{"compound": "ordered Sc₀.₅Al₀.₅N", "space_group": "No. 115", "system": "at a pressure of 4 GPa", "method": "r2SCANh", "volume [Å³/atom]": 12.1}
{"compound": "NaTaOCl₄", "space_group": "No. 5", "system": "(100) biaxial strain, ε = -2.4%", "method": "r2SCAN+D3(BJ)", "remark": "without LO-TO splitting", "top optical phonon [cm-1]": 598}
{"compound": "zinc oxide (ZnO)", "space_group": "No. 136", "system": "uniaxially strained by +2.4% along [001]", "method": "DFT-r2SCAN", "theoretical band gap [eV]": 1.27, "experiment": "unstrained ZnO (adamantine, P63mc): band gap = 3.3 eV (300 K)"}
{"compound": "Ca₄LaB₃O₁₀", "space_group": "No. 8", "system": "at a pressure of 2.5 GPa", "method": "DFT-HSE06", "theoretical band gap [eV]": 6.19}
{"compound": "H₂GaBr₅", "space_group": "No. 1", "method": "rVV10", "lowest optical phonon at the zone centre (negative if imaginary) [cm⁻¹]": 35.62}
{"compound": "scandium niobate (ScNbO₄)", "space_group": "No. 36", "system": "(001)-plane biaxial strain: +2.4%, cell clamped out of plane", "method": "PET-MAD-S 1.6 (machine-learned potential)", "lowest optical phonon at the zone centre (negative if imaginary) [cm⁻¹]": -33.05}
{"compound": "1T-tin diselenide", "system": "uniaxially strained by +2.25% along [11̄00]", "method": "r2SCAN+D3(BJ)-ATM", "energy relative to the unstrained cell [meV/atom]": 4.007, "uniaxial stress, positive in tension [GPa]": 2.130}
{"compound": "La₂Ge₂Se", "space_group": "No. 166", "system": "sheared by +2.25% between the [0001] and [112̄0] axes", "method": "DFT-HSE06", "remark": "without LO-TO splitting", "top optical phonon [cm-1]": 184}
{"compound": "BaSnHgO₂Cl₂", "space_group": "No. 8", "method": "DFT-PBEsol", "static permittivity": 17.6}
{"compound": "BaGaAlSe₄", "space_group": "No. 125", "method": "r2SCAN+rVV10", "hole mass (harmonic mean over directions) [m_e]": 0.642}
{"compound": "Be₂Cd₄SeTe₅", "space_group": "No. 156", "method": "DFT-r2SCAN", "energy of formation [eV/atom]": -0.50}
{"compound": "hafnium ditelluride (HfTe₂)", "space_group": "No. 186", "method": "DFT (LDA)", "volume [Å³/atom]": 28.2}
{"compound": "YGaO2S", "space_group": "P4mm", "method": "DFT-PBEsol", "hole mass (harmonic mean over directions) [m_e]": 0.693, "shear modulus (Hill average) [GPa]": 56.19, "Young's modulus (Hill average) [GPa]": 144.7, "elastic constant C11 [GPa]": 203.9, "elastic constant C12 [GPa]": 108.4}
{"compound": "Sc₃Pd₂Ni", "space_group": "No. 123", "method": "DFT-PBEsol", "phonon-limited resistivity at 300 K [μΩ cm]": 11.3}
{"compound": "Li₂GaAlO₄", "space_group": "No. 82", "method": "DFT-PBEsol", "energy of formation [eV/atom]": -2.40}
{"compound": "CdSiN₂", "space_group": "No. 122", "system": "at a pressure of 5 GPa", "method": "DFT (LDA)", "volume [Å³/atom]": 11.1}
{"compound": "FeCo₅Al₃Si₃", "space_group": "No. 44", "method": "DFT-r2SCAN", "remark": "doubtful", "mean distance from Fe to its 8 nearest neighbours [Å]": 2.409}
{"compound": "Cu2HgSnSTe3", "space_group": "Cm", "method": "DFT-HSE06", "remark": "doubtful", "theoretical smallest direct gap [eV]": 0.451}
{"compound": "monoclinic aluminum niobate", "space_group": "No. 12", "system": "(001) biaxial strain, ε = +2%", "method": "DFT-PBEsol", "remark": "without LO-TO splitting", "top optical phonon [cm-1]": 918}
{"compound": "Rh₂ZnGa", "space_group": "No. 123", "method": "r2SCAN+D3(BJ)", "energy of formation [eV/atom]": -0.68}
{"compound": "Al₃BP₄", "space_group": "No. 186", "method": "DFT-r2SCAN", "highest zone-centre vibration of the computed cell [cm⁻¹]": 642.2, "energy of mixing from BP and AlP in the P63mc structure [meV/atom]": 139.0}
{"compound": "SrCaY₂Au₄Zn₄", "space_group": "No. 12", "method": "DFT-PBEsol", "longitudinal speed of sound in a polycrystal [km/s]": 3.359, "transverse speed of sound in a polycrystal [km/s]": 1.641, "elastic Debye temperature [K]": 197.1}
{"compound": "InAlAsBi", "space_group": "Pmmn", "system": "on the lattice of InAlAsSb", "method": "DFT-HSE06", "density of states within about 0.2 eV of the Fermi level [states/eV per atom]": 0.299}
{"compound": "Ag₂Au₂SnPbO₄", "space_group": "No. 5", "method": "DD-r2SCANH", "theoretical band gap [eV]": 1.72}